{"formula": "amorphous SiO2 dried to 1.4 free OH per nm², with strained Si atoms exposed", "case": "reaction PH2(tBu) → PH2* + tBu* (opening one of the surface's Si-O bonds; PH2(tBu) = (tert-butyl)phosphine), at a gas pressure of 10 Pa, in a 1.45 nm² simulation cell", "xc": "transition-state theory on r2SCAN+rVV10", "remark": "this method missed its lab check on sticking probabilities; one patch of a glass that a learned potential made; the slab has a lower form; with estimated vibrations", "log10 of the prefactor of the reaction from the adsorbed state in s⁻¹ at 250 °C": 13.1, "log10 of the rate constant from the adsorbed state in s⁻¹ at 250 °C": -5.1}